First-principles data

Crystal & Space group & System & Functional & Remark & Result \\
\hline
trigonal Hf$_{5}$S$_{3}$Se$_{5}$Te$_{2}$ & No. 156 & neutral Se antisite on the S site (site 3 of 3), 45-atom cell, from the pure elements & r2SCAN+rVV10 & - & formation energy E$_{f}$ 0.45 eV \\
hexagonal MgLaAg$_{2}$ & No. 194 & (10$\bar{1}$0) face, 12.5 Å film & hybrid DFT (HSE06) & - & electronic density of states near the Fermi level (within about 0.2 eV) 0.603 states/eV per atom \\
hexagonal IrCo & No. 187 & (11$\bar{2}$0) face, 7.9 Å film & DFT (LDA) & - & electronic density of states near the Fermi level (within about 0.2 eV) 1.872 states/eV per atom; electron spin polarization in an energy window around E$_{F}$ -26.69 %; largest single-site spin moment (m$_{max}$) 1.661 Bohr magnetons \\
orthorhombic KNaPdSe$_{2}$ & No. 36 & (110) face, 10.7 Å film & DFT (r2SCAN) & doubtful: it includes the strain energy of another functional's geometry & specific surface energy 0.84 J/m² \\